- Nd(ClO4)3 (P63/m, no. 176): DFT (r2SCAN) square root of the c-axis mean-square displacement (MSD) of Nd at 298 K 0.085 Å, rms thermal displacement of Nd atoms normal to the c axis at 298 K 0.108 Å, square root of the c-axis mean-square displacement (MSD) of Cl at 298 K 0.097 Å, rms thermal displacement of Cl atoms normal to the c axis at 298 K 0.110 Å, square root of the c-axis mean-square displacement (MSD) of O at 298 K 0.161 Å, rms thermal displacement of O atoms normal to the c axis at 298 K 0.155 Å
- Rb2NaRhF6 (Fm-3m): DFT (r2SCAN) formation energy per atom -2.7 eV/atom
- Ba3GeS5 (I4/mcm, no. 140): r²SCAN+rVV10 mean vibrational wavenumber of the Ba sublattice 82 cm-1, mean vibrational wavenumber of the Ge sublattice 219 cm-1, mean vibrational wavenumber of the S sublattice 204 cm-1
- CaMo2O7 (P21, no. 4): DFT (r2SCAN) strongest infrared line wavenumber 770 cm-1, intensity of the strongest IR band 1789 km/mol, total infrared absorption intensity 6308 km/mol, maximum polar LO phonon wavenumber 1009 cm-1
- SrYCuS3 (Pnma, no. 62), at 600 K: DFT (r2SCAN) intragrain lattice thermal conductivity along a for a grain size of 100 nm 0.86 W/(m K), single-grain lattice thermal conductivity κl (b axis, 100 nm grain) 1.7 W/(m K), κL along c in a single 100 nm grain 0.69 W/(m K)
- Au3NbTe4 (P-43m, no. 215): r²SCAN+rVV10 Au RMS displacement per axis at 298 K 0.140 Å, Nb RMS displacement per axis at 298 K 0.093 Å, Te RMS displacement per axis at 298 K 0.118 Å
- beta-Al2TiO5 (Cmcm, no. 63): DFT (r2SCAN) most intense Raman peak 884 cm-1, percent area of the most intense Raman band 28, absolute Raman efficiency of the dominant peak 230 ×10⁻⁹ per cm per sr, summed Raman efficiency ΣS_i (all peaks) 800 ×10⁻⁹ per cm per sr, mean ε∞ 3.85
- YAuO2 (R-3m, no. 166), n-type carriers: r²SCAN+SOC Seebeck coefficient S at T = 300 K and doping concentration 1e+18 cm⁻³ -503 μV/K, Seebeck coefficient S at T = 300 K and doping concentration 1e+19 cm⁻³ -308 μV/K, Seebeck coefficient S at T = 300 K and doping concentration 1e+20 cm⁻³ -131 μV/K, Seebeck coefficient S at T = 300 K and doping concentration 1e+21 cm⁻³ -34 μV/K
- Ge4Se3S (P-1), holes: HSE06+SOC Seebeck coefficient S at T = 900 K and doping concentration 1e+18 cm⁻³ 703 μV/K, Seebeck coefficient S at T = 900 K and doping concentration 1e+19 cm⁻³ 507 μV/K, Seebeck coefficient S at T = 900 K and doping concentration 1e+20 cm⁻³ 312 μV/K, Seebeck coefficient S at T = 900 K and doping concentration 1e+21 cm⁻³ 135 μV/K
- CuAlTe2 (I-42d): r²SCAN+rVV10 specific heat capacity at 300 K 0.273 kJ/(kg K)
- YAgTe2 (P3m1, no. 156): r²SCAN+rVV10 Ag RMS displacement per axis at 298 K 0.161 Å, Y RMS displacement per axis at 298 K 0.121 Å, Te RMS displacement per axis at 298 K 0.118 Å
- NbRh3Ga2 (P4/mmm): DFT (r2SCAN) electron–phonon coupling constant λ 0.35, relative contribution of the three lowest phonon branches to λ 49 %, Tc 0.00 K, superconducting Tc from anisotropic theory 2.0 K, phonon-enhanced Sommerfeld coefficient 6.1 mJ/(K² mol of formula units), electronic density of states N(EF) for both spin directions 0.32 per eV per atom
- Ge2TeSe (R3m, no. 160): r²SCAN+rVV10 formation energy per atom -0.1 eV/atom
- Zn3ScGaO6 (R3m, no. 160), at 300 K: DFT (r2SCAN) third-order anharmonic force in classically sampled thermal configurations as a percent of the harmonic force 19, percentage contribution of four-phonon processes to the scattering of heat-carrying phonons 7, coherence contribution to lattice thermal conductivity in percent 1
- Li2ZrF6 (C2/c), holes: HSE06+SOC (remark: The holes are so heavy that they may hop rather than move in bands, which the calculation assumes) Seebeck coefficient S at T = 900 K and doping concentration 1e+18 cm⁻³ 872 μV/K, Seebeck coefficient S at T = 900 K and doping concentration 1e+19 cm⁻³ 674 μV/K, Seebeck coefficient S at T = 900 K and doping concentration 1e+20 cm⁻³ 476 μV/K, Seebeck coefficient S at T = 900 K and doping concentration 1e+21 cm⁻³ 279 μV/K
- Fe6Ge5 (C2/m, no. 12): DFT (r2SCAN) F_vib including zero-point energy at 50 K 33 meV/atom, F_vib including zero-point energy at 100 K 31 meV/atom, F_vib including zero-point energy at 200 K 14 meV/atom, F_vib including zero-point energy at 298 K -13 meV/atom, F_vib including zero-point energy at 600 K -140 meV/atom, F_vib including zero-point energy at 1000 K -366 meV/atom
- FeOF (P42/m, no. 84), at 300 K: r²SCAN+U Λ_median of heat-carrying phonons 15 nm, median phonon group velocity (heat-carrying modes) 3.4 km s⁻¹, τ_median of heat-conducting phonons 3.9 ps
- Be2SnSiAs4 (I-4, no. 82), at 600 K: DFT (r2SCAN) Λ_median of heat-carrying phonons 140 nm, median phonon group velocity (heat-carrying modes) 2.7 km s⁻¹, τ_median of heat-conducting phonons 49 ps
- BaGaTaO5 (C2/c, no. 15), n-type carriers: r²SCAN+SOC Seebeck coefficient S at T = 900 K and doping concentration 1e+18 cm⁻³ -673 μV/K, Seebeck coefficient S at T = 900 K and doping concentration 1e+19 cm⁻³ -476 μV/K, Seebeck coefficient S at T = 900 K and doping concentration 1e+20 cm⁻³ -287 μV/K, Seebeck coefficient S at T = 900 K and doping concentration 1e+21 cm⁻³ -134 μV/K
- AgZnGaS3 (Cm): DFT (r2SCAN) (remark: without LO-TO splitting) highest-frequency Γ mode without LO–TO splitting 386 cm-1
- CaZn3(CO3)4 (R32, no. 155), p-type carriers: r²SCAN+SOC Seebeck coefficient S at T = 900 K and doping concentration 1e+18 cm⁻³ 805 μV/K, Seebeck coefficient S at T = 900 K and doping concentration 1e+19 cm⁻³ 607 μV/K, Seebeck coefficient S at T = 900 K and doping concentration 1e+20 cm⁻³ 409 μV/K, Seebeck coefficient S at T = 900 K and doping concentration 1e+21 cm⁻³ 214 μV/K
- Y6MnSn2S14 (P3, no. 143), at 300 K: DFT (r2SCAN) Λ_median of heat-carrying phonons 24 nm, median phonon group velocity (heat-carrying modes) 2.4 km s⁻¹, τ_median of heat-conducting phonons 9.0 ps
- Sr3Sc2Bi4 (C2/m): r²SCAN+rVV10 (remark: without LO-TO splitting) highest-frequency Γ mode without LO–TO splitting 252 cm-1
- CaCuF4 (I4/mcm, no. 140): DFT (r2SCAN) percent a-axis strain at 1% volumetric strain 0.39, relative change in cell parameter c (%) for a relative volume change of 1% 0.22